Mn5CrO8 (manganese chromium oxide) (C2/m); r2SCAN+U; b-axis electron effective mass: 0.92 m₀; electron mass parallel to the c-axis: 1.5 m₀; m_e* (⊥ bc): 10 m₀
C10H6CdN12 (I41/amd); r2SCAN+rVV10; average QTAIM atomic volume of Cd: 15.2 Å3; average QTAIM atomic volume of C: 8.8 Å3; average QTAIM atomic volume of N: 14.0 Å3; average QTAIM atomic volume of H: 6.4 Å3
Cu-Ag-Au compound CuAg2Au (P4/nmm); r2SCAN; real part of the dielectric function at 633 nm: -13; imaginary relative permittivity (2nk) at 633 nm: 2.9
β-Cd2(OH)3Cl; r2SCAN; average QTAIM atomic volume of Cd: 15.4 Å3; average QTAIM atomic volume of O: 16.9 Å3; average QTAIM atomic volume of H: 3.1 Å3; average QTAIM atomic volume of Cl: 32.8 Å3
carbonyl diazide (Pnma); HSE06; calculated direct band gap: 4.94 eV; calculated fundamental gap including spin–orbit effects: 4.94 eV
KTl2UCl6 (potassium thallium uranium chloride) (C2/m); r2SCAN+U; ΔE_hull: 42 meV/atom; ρ_calc: 4.37 g/cc
MgZrAs2 (magnesium zirconium arsenide) (R-3m); r2SCAN; color coordinate L*: 66; redness (a*): 12; b*: 7; C*_ab: 14
BaSrBiSbO6 (R3); r2SCAN; electric field gradient (EFG) V_zz at antimony nuclei: -0.40 ×10²¹ V/m²; Sb-site field-gradient asymmetry parameter: 0.00; magnitude of C_Q(Sb): 5.23 MHz; position of the highest-frequency peak in the antimony NQR spectrum: 1.57 MHz